Zr3S2Se4 in R3 was studied in GFN1-xTB (tight binding) (remark: doubtful: it relaxed to a cell whose proportions differ from the given one's by over 8%), where its computed electronic gap between occupied and empty levels equals 0.162 eV.
I substituting for S in a sheet of Ge4SSe3 (1 in 4) was studied in HSE03 (remark: doubtful: the step to a band edge, which was taken from another method's bands, may not hold here), where its computed electronic gap between occupied and empty levels equals 0.000 eV.
A neutral vacant Sc site in scandium(III) telluride in R-3m, rhombohedral (35-atom cell) was studied in DFT-LDA (remark: doubtful: the moment doesn't fit the electron count, so bands are partly filled on this k-mesh), where its computed electronic gap between occupied and empty levels equals 0.000 eV.
A neutral Ti vacancy in HfTi2Si3C6 in P31m (36-atom cell) was studied in DFT (PBE), where its computed electronic gap between occupied and empty levels equals 0.000 eV.
As at the Ge position (site 1 of 6) in SnSiGe2 in P3m1, trigonal (1 in 18) was studied in DFT (PBE), where its computed electronic gap between occupied and empty levels equals 0.000 eV.
Within DFT (PBEsol), Ir substituting for Ru in marcasite-type RuSb2 in Pnnm (under -2.4% of biaxial strain in the (001) plane, 1 in 8) is found to have a computed electronic gap between occupied and empty levels of 0.000 eV.
Within PBE+D3(BJ), Zr at the Sn position in TiSnS3Se in P3m1, trigonal (1 in 4) is found to have a computed electronic gap between occupied and empty levels of 0.000 eV.
Within DFT (PBEsol), a neutral Al vacancy (site 3 of 4) in In2Al4NP5 in P1 (24-atom cell) is found to have a computed electronic gap between occupied and empty levels of 0.000 eV.
A neutral Li interstitial defect in w-indium nitride (36-atom cell) was studied in revPBE+D3(BJ), where its computed electronic gap between occupied and empty levels equals 0.000 eV.
Within HSE06 hybrid DFT, stannite copper cadmium tin sulfide is found to have a computed electronic gap between occupied and empty levels of 1.072 eV.
Within optB88-vdW, a neutral vacant Bi site (site 3 of 3) in nevskite (bismuth monoselenide) in P-3m1, trigonal (36-atom cell) is found to have a computed electronic gap between occupied and empty levels of 0.000 eV.
A neutral Al-on-In antisite (site 2 of 2) in In2Ga2AlAs5 in Cm (30-atom cell) was studied in PBE+D3(BJ), where its computed electronic gap between occupied and empty levels equals 0.000 eV.
Mn at the Zn position in schafarzikite-type zinc antimonite (1 in 4) was studied in PBE0, where its computed electronic gap between occupied and empty levels equals 3.164 eV, its total spin magnetic moment of the cell equals 5 μB and its largest local spin magnetic moment μ_spin equals 4.553 μB.
Within DFT (PBE), Ge4CoSi11 in Cm, monoclinic (far pair) is found to have a computed electronic gap between occupied and empty levels of 0.051 eV.
Within DFT-LDA, a neutral Sn interstitial in copper cobalt tin sulfide in I-42m, tetragonal (32-atom cell) (remark: doubtful: the moment doesn't fit the electron count, so bands are partly filled on this k-mesh) is found to have a computed electronic gap between occupied and empty levels of 0.000 eV.
Within PBE+D3(BJ), a neutral vacant W site in WMoSSe3 in P3m1, trigonal (under -2% of biaxial strain in the (0001) plane, 24-atom cell) (remark: doubtful: the moment doesn't fit the electron count, so bands are partly filled on this k-mesh) is found to have a computed electronic gap between occupied and empty levels of 0.000 eV.
Hg at the Ga position in CrGaS2Br2 in Pmm2, orthorhombic (25% Hg) was studied in rev-vdW-DF2, where its computed electronic gap between occupied and empty levels equals 0.000 eV.
Ta substituting for W (site 4 of 4) in W4S7Te in P3m1 (1 in 12) was studied in PBE+D3(BJ), where its computed electronic gap between occupied and empty levels equals 0.000 eV.
Within r2SCAN meta-GGA, Cd substituting for Cu in stannite Cu2HgGeS4 in I-42m (25% Cd) is found to have a computed electronic gap between occupied and empty levels of 0.000 eV.
A neutral vacant Te site (site 1 of 4) in SnGe4SeTe4 in Cm, monoclinic (30-atom cell) was studied in DFT (PBEsol), where its computed electronic gap between occupied and empty levels equals 0.000 eV.
Within PBE0@PBE, a neutral vacant P site in Si2P2S in Cmc21, orthorhombic (30-atom cell) is found to have a computed electronic gap between occupied and empty levels of 1.407 eV, a total spin magnetic moment of the cell of 1 μB and a largest local spin magnetic moment μ_spin of 0.177 μB.
Ge at the Ga position (site 2 of 2) in GaAlAsSb in Pm, monoclinic (25% Ge) was studied in DFT (PBE), where its computed electronic gap between occupied and empty levels equals 0.000 eV.
A neutral vacant N site (next to 3 Ga and 1 In) in GaInN2 in P3m1, trigonal (36-atom cell) was studied in DFT (PBEsol), where its computed electronic gap between occupied and empty levels equals 0.000 eV.
Within DFT-LDA, Bi at the Se position in tiemannite (mercury selenide) (1 in 16) is found to have a computed electronic gap between occupied and empty levels of 0.000 eV.
As at the Te position (site 4 of 4) in BiSbSeTe2 in Pm, monoclinic (25% As) was studied in r²SCAN+D4, where its computed electronic gap between occupied and empty levels equals 0.000 eV.
A neutral vacant Sn site (site 1 of 2) in NaBiSn2O6 in R3, rhombohedral (30-atom cell) was studied in PBE0@PBE, where its computed electronic gap between occupied and empty levels equals 2.066 eV.
Within LAK, Si at the Sb position (site 2 of 2) in Al4AsPSb2 in Pm, monoclinic (1 in 8) is found to have a computed electronic gap between occupied and empty levels of 0.000 eV.
Within PBE+D3, a B substitutional in a sheet of carbon (1 in 32) (remark: doubtful: the moment doesn't fit the electron count, so bands are partly filled on this k-mesh) is found to have a computed electronic gap between occupied and empty levels of 0.000 eV.
Within HSE06@PBE, Cl at the F position in potassium tetrafluoroaurate in I4/mcm, tetragonal (1 in 16) is found to have a computed electronic gap between occupied and empty levels of 3.825 eV.
Within r2SCAN meta-GGA, Bi substituting for Ge (site 2 of 15) in SiGe15 in P3m1 (6.67% Bi) is found to have a computed electronic gap between occupied and empty levels of 0.000 eV.
A neutral vacant In site in In2PN in P-4m2, tetragonal (32-atom cell) was studied in HSEsol (remark: doubtful: the moment doesn't fit the electron count, so bands are partly filled on this k-mesh), where its computed electronic gap between occupied and empty levels equals 0.000 eV, its total spin magnetic moment of the cell equals 1.25 μB and its largest local spin magnetic moment μ_spin equals 0.355 μB.
HfZr2S6 in P-3m1 was studied in PBE+rVV10L, where its computed electronic gap between occupied and empty levels equals 0.000 eV.